Within r2SCAN+U, VP2O7 (P-1) is found to have a hole eff. mass (a direction) of 3.3 m₀ and a hole effective mass m$_{h}$* at 3° from [010] of 14 m₀.
Within r2SCAN+rVV10, C$_{11}$H$_{15}$N$_{5}$O$_{2}$ (P$\bar{1}$) is found to have a hole effective mass at 4° from the a axis of 2.8 m₀ and a hole effective mass at 13° from the normal to the ac plane of 4.5 m₀.
Within r2SCAN+rVV10, C$_{12}$H$_{13}$NO$_{3}$ (P2$_{1}$) is found to have a hole effective mass along the b axis of 0.99 m₀.
Within r2SCAN meta-GGA, Cs$_{4}$La$_{3}$YO$_{8}$ (R$\bar{3}$m) is found to have a hole effective mass in the ab plane of 1.7 m₀ and a m$_{h}$* along c of 2.7 m₀.
Na2TlMnCl6 (R3) was studied in r2SCAN+U+rVV10, where its hole effective mass in the ab plane equals 3.6 m₀.
α-PdCl2 (Pnnm) was studied in r2SCAN+rVV10, where its m$_{h}$* along c equals 1.7 m₀, its hole eff. mass (a direction) equals 2.3 m₀ and its hole effective mass along the b axis equals 3.9 m₀.
YInSe$_{3}$ (R3m) was studied in r2SCAN+rVV10, where its hole effective mass in the ab plane equals 0.72 m₀ and its m$_{h}$* along c equals 12 m₀.
Within r2SCAN+U, CaAgNiF$_{6}$ (C2/c) is found to have a hole effective mass along the b axis of 2.5 m₀, a hole mass 12° off the ab-plane normal of 2.6 m₀ and a hole effective mass at 12° from the a axis of 3.5 m₀.
BaNpTaO6 (P-31c) was studied in r2SCAN meta-GGA, where its hole effective mass in the ab plane equals 7.0 m₀.
LaMnSbO$_{6}$ (P312) was studied in r2SCAN+U, where its hole effective mass in the ab plane equals 9.5 m₀ and its m$_{h}$* along c equals 4.1 m₀.
ZnScGaO$_{4}$ (R3m) was studied in r2SCAN meta-GGA, where its hole effective mass in the ab plane equals 1.6 m₀.
Within r2SCAN meta-GGA, Sr$_{2}$PtAmO$_{6}$ (P2$_{1}$/c) is found to have a hole eff. mass (a direction) of 1.7 m₀, a hole effective mass along the b axis of 2.5 m₀ and an effective mass of holes along c* of 14 m₀.
C$_{10}$H$_{10}$N$_{2}$O$_{8}$S$_{2}$Zn (P$\bar{1}$) was studied in r2SCAN+rVV10, where its hole effective mass m$_{h}$* at 13° from [010] equals 17 m₀, its hole effective mass at 13° from the a axis equals 37 m₀ and its hole mass 18° off the ab-plane normal equals 42 m₀.
Within r2SCAN+rVV10, Rb$_{2}$KAu$_{3}$As$_{2}$ (R$\bar{3}$m) is found to have a hole effective mass in the ab plane of 1.1 m₀ and a m$_{h}$* along c of 0.50 m₀.
Within r2SCAN+U, CrVO$_{3}$ (P1) is found to have a hole effective mass m$_{h}$* at 6° to the [1$\bar{1}$0] axis of 2.9 m₀ and a [110] hole mass of 6.0 m₀.
NaMgSbS$_{3}$ (P2$_{1}$/m) was studied in r2SCAN+rVV10, where its hole effective mass m$_{h}$* at 3° to the [101] axis equals 0.44 m₀, its hole effective mass along the b axis equals 0.71 m₀ and its hole effective mass m$_{h}$* at 17° to the [10$\bar{1}$] axis equals 2.9 m₀.